Computed values

When Hf2VS6 (space group R-3) (under 3 GPa) is calculated with rMGGAC (remark: doubtful: the run may have ended in a false, metastable or unconverged electronic or spin state), the mean density of states in a window of roughly ±0.2 eV centred on EF is 0.439 states/eV per atom, the spin polarization P close to the Fermi level is 92.38 % and the maximum atom-resolved spin moment is 1.295 Bohr magnetons.
We ran DFT-LDA on Bi3S4 (space group R-3m) (ε_biax = +1.6% in the (0001) plane) and found that its mean density of states in a window of roughly ±0.2 eV centred on EF is 0.349 states/eV per atom, its total energy per atom referenced to zero strain is 3.153 meV per atom and its average in-plane stress (tensile positive) is 1.482 GPa.
When MgCu4P2 (space group R-3m) (ε_[11-20] = +2%, uniaxial) is calculated with DFT (PBEsol), the mean density of states in a window of roughly ±0.2 eV centred on EF is 0.148 states/eV per atom, the total energy per atom referenced to zero strain is 1.351 meV per atom and the σ_uniaxial (tensile > 0) is 1.774 GPa.
We ran BEEF-vdW on Sn2Hg2SeTe3 (space group R-3m) and found that its mean density of states in a window of roughly ±0.2 eV centred on EF is 0.344 states/eV per atom.
We ran PBEsol+SOC on Cr2FeGaN (space group P4/mmm) (-1.2% biaxial strain in the (001) plane) and found that its mean density of states in a window of roughly ±0.2 eV centred on EF is 0.797 states/eV per atom, its maximum atom-resolved spin moment is 1.209 Bohr magnetons and its max. abs. orbital moment on a single atom is 0.061 Bohr magnetons.
We ran DFT-LDA on MnPt3Ni4 (space group P4/mmm) (+1% (001) biaxial strain, out-of-plane dimension fixed) (remark: not the ground state) and found that its mean density of states in a window of roughly ±0.2 eV centred on EF is 1.637 states/eV per atom, its spin polarization P close to the Fermi level is -7.48 %, its maximum atom-resolved spin moment is 2.916 Bohr magnetons, its magnetocrystalline anisotropy energy (MAE, easy axis positive) is 0.174 meV per atom, its uniaxial magnetocrystalline anisotropy constant Ku (positive for easy axis) is 2.272 MJ/m³ and its orbital magnetic moment of the most magnetic element is 0.012 Bohr magnetons.
We ran r2SCAN meta-GGA on Ca2Pd2Sn3Ge (space group Cm) and found that its mean density of states in a window of roughly ±0.2 eV centred on EF is 0.334 states/eV per atom.
We ran AM05 on PdSn4 (space group Ccce) (uniaxial [100] strain of +3%, laterally clamped) (remark: doubtful) and found that its mean density of states in a window of roughly ±0.2 eV centred on EF is 0.427 states/eV per atom.
When SrCaP4 (space group C2) (under 2 GPa) is calculated with DFT (PBEsol) (remark: doubtful: the k-mesh, or the interpolation on it, may be too coarse), the mean density of states in a window of roughly ±0.2 eV centred on EF is 0.260 states/eV per atom.
We ran PBEsol+SOC on LaPt2GeSb (space group P4/nmm) and found that its mean density of states in a window of roughly ±0.2 eV centred on EF is 0.382 states/eV per atom.
When Ti2PtCuAl2 (space group P-6m2) is calculated with r2SCAN meta-GGA, the mean density of states in a window of roughly ±0.2 eV centred on EF is 0.804 states/eV per atom.
When Au6ZnGa (space group Cmmm) (under +2.25% shear between [010] and [100]) is calculated with BEEF-vdW, the mean density of states in a window of roughly ±0.2 eV centred on EF is 0.308 states/eV per atom, the total energy per atom referenced to zero strain is 0.852 meV per atom and the tangential stress is 0.640 GPa.
We ran r2SCAN meta-GGA on TaHgCu (space group P4/nmm) and found that its mean density of states in a window of roughly ±0.2 eV centred on EF is 0.556 states/eV per atom.
We ran DFT-LDA on PtCo3 (space group Imm2) and found that its mean density of states in a window of roughly ±0.2 eV centred on EF is 0.852 states/eV per atom, its average vF is 3.519 10⁵ m/s, its spin polarization P close to the Fermi level is -55.93 %, its maximum atom-resolved spin moment is 1.707 Bohr magnetons, its magnetocrystalline anisotropy energy (MAE, easy axis positive) is 0.652 meV per atom and its uniaxial magnetocrystalline anisotropy constant Ku (positive for easy axis) is 9.155 MJ/m³. In experiments on PtCo3 (hcp, P63/mmc), the magnetic anisotropy constant is 2 MJ/m³ (uniaxial Ku, rounded to one digit).
When B2 PdAl is calculated with r2SCAN+rVV10, the mean density of states in a window of roughly ±0.2 eV centred on EF is 0.298 states/eV per atom and the average vF is 11.02 10⁵ m/s.
When Pb2Si5C (space group P3m1) (same cell size and shape as Sn2Si5C) is calculated with r2SCAN meta-GGA, the mean density of states in a window of roughly ±0.2 eV centred on EF is 0.282 states/eV per atom.
We ran HSE12 on CoIn (space group C2/m) and found that its mean density of states in a window of roughly ±0.2 eV centred on EF is 0.234 states/eV per atom, its spin polarization P close to the Fermi level is -6.63 % and its maximum atom-resolved spin moment is 2.038 Bohr magnetons.
When IrCo5Ni4 (space group P3m1) is calculated with r2SCAN meta-GGA, the mean density of states in a window of roughly ±0.2 eV centred on EF is 0.834 states/eV per atom, the spin polarization P close to the Fermi level is -58.10 % and the maximum atom-resolved spin moment is 1.970 Bohr magnetons.
We ran DFT (PBEsol) on Cr3Mn (space group Cmcm) (same cell size and shape as Cr3Ru) and found that its mean density of states in a window of roughly ±0.2 eV centred on EF is 1.332 states/eV per atom.
When Ca3Ag2AsP3 (space group Cm) is calculated with DFT (PBEsol), the mean density of states in a window of roughly ±0.2 eV centred on EF is 0.435 states/eV per atom.
We ran DFT (PBEsol) on CaPdS2O (space group Cmcm) (on the lattice of SrPdS2O) and found that its mean density of states in a window of roughly ±0.2 eV centred on EF is 0.474 states/eV per atom.
We ran r2SCAN meta-GGA on FeSe4 (space group C2/m) (same cell size and shape as RuSe4) (remark: doubtful: the average over energy may be far from the value at the Fermi level itself, and can even change the other way) and found that its mean density of states in a window of roughly ±0.2 eV centred on EF is 0.230 states/eV per atom.
We ran r2SCAN+rVV10 on V2MoS4Se2 (space group P-6m2) and found that its mean density of states in a window of roughly ±0.2 eV centred on EF is 0.222 states/eV per atom, its spin polarization P close to the Fermi level is -50.57 % and its maximum atom-resolved spin moment is 1.037 Bohr magnetons.
We ran TM on TiWCu2Rh2 (space group Imm2) and found that its mean density of states in a window of roughly ±0.2 eV centred on EF is 0.993 states/eV per atom.